Calculated properties

HSE06 + one-dimensional multiphonon theory run on monoclinic HfO2 (P21/c, #14), W on the Hf site (W_Hf), total magnetic moment 2 μB for q = -2 and 1 μB for q = -3, metastable configuration at q = -3 (remark: one charge is never the lowest (negative U); the same atoms are lower as another defect; one charge would lose its carrier to a band; such values missed their lab check badly, and real capture can be far faster) finished: direct multiphonon capture cross-section at 300 K (electron capture at charge -2) = 2.2e-22 cm², direct multiphonon capture cross-section at 450 K (electron capture at charge -2) = 1.1e-20 cm², direct multiphonon capture coefficient at 300 K (electron capture at charge -2) = 2.1e-15 cm³/s, activation energy of the capture cross-section near 300 K (electron capture at charge -2) = 0.29 eV